r2SCAN on HSE06 geometries predicts that the point defect Ag_Si in 3C-silicon carbide (F4̄3m, no. 216) (3C polytype, charge -1, spin 1, about C3v symmetry, nucleus: C with 3 Si at 1.81 Å and 1 Ag at 2.12 Å, 3.52 Å from the atom with the most spin) (remark: in a test radical the isotropic part was over 25% off the all-electron value) has an isotropic ¹³C hyperfine coupling a of -1.17 MHz and an axial ¹³C hyperfine coupling b (A∥ = a + 2b) of -0.86 MHz.
DD-PBE0 on HSE06 geometries predicts that Ge on C's site next to interstitial C in C (Fd-3m) (charge +1, spin 1/2, about C1 symmetry, nucleus: C with 3 C at 1.30 to 1.44 Å, part of the defect and with the most spin) has an isotropic ¹³C hyperfine coupling a of 92.9 MHz, an axial ¹³C hyperfine coupling b (A∥ = a + 2b) of 57.5 MHz and a net spin on the atom (in its Voronoi cell) of 0.476 electrons.